Computed values

[r2SCAN+rVV10] freestanding Hf0.5Zr0.5O2 membrane with (100) faces and 8 cation layers, derived from the monoclinic P21/c polymorph, alternating Hf/Zr atomic layers, clean surfaces (remark: not checked against measurements; the k-mesh can miss a band edge): ionisation energy (mean of both faces) = 7.53 eV, electron affinity (mean of both faces) = 3.54 eV, theoretical band gap (counting any surface states) = 4.0 eV